First-principles data

## Ta2WVS8 (space group #25)
SevenNet-l3i5 (machine-learned potential) results
remark: doubtful: it includes the strain energy of another functional's geometry
formation energy per atom: -0.9 eV/atom

## MnCoFe3Ni3 (space group #107)
PBEsol results
remark: doubtful: the cells may be in different spin or electronic states, so their differences needn't come from the stated change
formation energy referenced to the P4mm phases of Mn2Fe3Ni3 and Co2Fe3Ni3: 65.73 meV atom⁻¹

## Hf6PdGa2 (space group P-62m), (10-10) surface, 20.2 Å film
HSE06 results
calculated bandgap: 0.0 eV

## HfPd2P2(11-20) surface (space group #164), 3.9 Å thick film
HSE06 results
calculated bandgap: 0.0 eV

## HfTiS4, Ta substituting for Hf in a sheet, 1 in 6
r2SCAN+D3(BJ)-ATM results
remark: doubtful
ΔE_sub: 1.8 eV

## Pt4Cu3Al3(11-20) surface (space group #156), 8.3 Å thick film
WC results
calculated bandgap: 0.0 eV

## Ca3Mg7Ag4 (space group #12), neutral native Mg interstitial, 42-atom cell, μi = μi(pure element)
r2SCAN+SOC results
remark: doubtful: it includes the strain energy of another functional's geometry
formation enthalpy: 0.7 eV

## Ba2SrSnTe4 (space group #38)
PBEsol0 results
remark: doubtful: it includes the strain energy of another functional's geometry
formation energy referenced to the Pmm2 phases of Ba3SnTe4 and Sr3SnTe4: 6.833 meV atom⁻¹